{"formula": "H interstitial near the a-SiO₂/β-Ga₂O₃(010) interface", "case": "0.0 Å into the β-Ga2O3 from interface 2, bonded to 1 O at charge +1, bonded to 1 Ga at charge -1", "xc": "HISS", "remark": "one site in one model; shallow levels aren't counted", "stable charge with the Fermi level at the VBM of β-Ga2O3 [e]": 1, "stable charge with the Fermi level at the CBM of β-Ga2O3 [e]": -1}